Calculated properties

[PET-OMat-S (machine-learned potential)] Au₃In₃Ni₃Pd in P3m1, -2.4% biaxial strain in the (0001) plane, other dimensions held: ΔE vs. the undeformed cell = 17.62 meV atom⁻¹, average in-plane normal stress (+ tensile, − compressive) = -7.054 GPa
[r2SCAN+D3(BJ)] Al₂AsGaInN₃ in Pm (remark: doubtful: it includes the strain energy of another functional's geometry): enthalpy of formation = -0.7 eV atom⁻¹